Simulation summary

At the optB88-vdW//r²SCAN+rVV10 level, the reaction MoCl5 → MoCl4* + Cl* at a full inhibitor layer of acetylacetone (enol) (bound by Hacac + OH* → C5H7O2* + H2O; 2.5 per nm²), less one molecule per cell, on OH-terminated disordered RuO2 layer on Ru(0001) at 3.8 OH/nm², modelling native ruthenium oxide (A = 1.57 nm² per cell) (remark: not checked against measurements; a structure isn't fully relaxed; its electronic state is in doubt; one patch of a glass that a learned potential made) shows a reaction energy with the products still adsorbed, referenced to the separated reactants of -2.51 eV.

According to transition-state theory on r²SCAN+rVV10, the reaction Ru(chd)(CO)3 → C9H7O3Ru* + H* (by C-H scission, on the surface's metal atoms; Ru(chd)(CO)3 = tricarbonyl(1,3-cyclohexadiene)ruthenium) at a full inhibitor layer of ethanol (bound by EtOH → C2H5O* + ½ H2; 6.7 per nm²) on clean TiN(100) (lateral cell area 1.78 nm², under 10 Pa of gas) (remark: not checked against measurements; from a constrained structure, not a true saddle; its electronic state is in doubt; the final products' energy is unknown; with estimated vibrations) has a lg(r_net / s⁻¹) per site, competing pathways excluded, T = 150 °C of -35.7, a lg(r_net / s⁻¹) per site, competing pathways excluded, T = 250 °C of -29.2 and a lg(r_net / s⁻¹) per site, competing pathways excluded, T = 350 °C of -24.8.

According to transition-state theory on optB88-vdW//r²SCAN+rVV10, the reaction Si-H* + SnCl4 → Si-SnCl3* + HCl on Si(100)-(2×1), with one H on each dimer atom (1.18 nm² cell, gas at 10 Pa) (remark: r2SCAN+rVV10 missed its lab check on sticking probabilities; an approximate top, which may be no true saddle) has a log10 of the first-order rate constant for reaction of the adsorbed species, in s⁻¹, at 250 °C of 2.6.

At the transition-state theory on rev-vdW-DF2//r²SCAN+rVV10 level, the reaction HfCp2Me2 → HfC11H13* + CH3* (HfCp2Me2 = bis(cyclopentadienyl)dimethylhafnium) at a full inhibitor layer of pyridine (bound by pyridine → C5H4N* + ½ H2; 4.7 per nm²) on bare (111) face of copper (lateral cell area 1.48 nm², under 10 Pa of gas) (remark: not checked against measurements; a structure isn't fully relaxed; a surface atom is drawn up, over an unknown barrier; from a constrained structure, not a true saddle; the inhibitors move aside, over an unknown barrier; with estimated vibrations) shows an Arrhenius E_a of the reaction from the adsorbed state at 250 °C of 4.91 eV, a log10 of the first-order rate constant for reaction of the adsorbed species, in s⁻¹, at 250 °C of -35.3 and a log10 of the reaction probability at 250 °C of -49.0.

According to rev-vdW-DF2//r²SCAN+rVV10, pentakis(dimethylamido)tantalum adsorbed on a full inhibitor layer of acetic acid (bound by AcOH → C2H3O2* + ½ H2; 5.2 per nm²) on bare cubic-phase TaN(100) with a distortion (A = 1.54 nm² per cell) (remark: not checked against measurements; its electronic state is in doubt; the ideal slab's distortion is peculiar to this cell) has a molecular E_ads, negative for exothermic adsorption of -0.47 eV.

At the transition-state theory on rev-vdW-DF2//r²SCAN+rVV10 level, the reaction MoO2Br* + H2 → MoHO2* + HBr on O-MoO2Br*-bearing amorphous Al2O3 surface with 7.2 OH per nm², made by O-H* + MoO2Br2 → O-MoO2Br* + HBr (lateral cell area 1.11 nm², under 10 Pa of gas) (remark: not checked against measurements; one patch of a glass that a learned potential made; the slab has a lower form) shows an Arrhenius E_a of the reaction from the adsorbed state at 250 °C of 1.59 eV, a log10 of the first-order rate constant for reaction of the adsorbed species, in s⁻¹, at 250 °C of -4.6, a log10(k_−1/s⁻¹) for the reverse step at 250 °C of 7.9, an E_a,des of the gaseous product at 250 °C (Arrhenius) of 0.21 eV, a 250 °C desorption rate constant of the gaseous product, as log10(k/s⁻¹) of 12.2 and a log10 of the reaction probability at 250 °C of -17.7.

According to optB88-vdW//r²SCAN+rVV10, H2 adsorbed on a-HfO2 substrate with 6.7 OH per nm² after the Ru(PhEt)(Et-chd) precursor has reacted with a surface O-H group to give bound O-Ru(PhEt)(Et-chd·H) (A = 1.19 nm² per cell) (remark: not checked against measurements; one patch of a glass that a learned potential made; the precursor's own reaction is doubtful) has a molecular E_ads, negative for exothermic adsorption of -0.20 eV.

According to rev-vdW-DF2//r²SCAN+rVV10, the reaction Ge-H* + GeCl4 → Ge-Cl* + GeHCl3 on Si0.5Ge0.5(100)-2×1 surface with one hydrogen atom bonded to each end of every dimer (A = 1.22 nm² per cell) (remark: not checked against measurements; one random arrangement of the alloy) has a reaction energy with the products still adsorbed, referenced to the separated reactants of -0.58 eV, a ΔE_rxn (separated reactants → separated products) of -0.30 eV and an E_des of the gaseous product of 0.28 eV.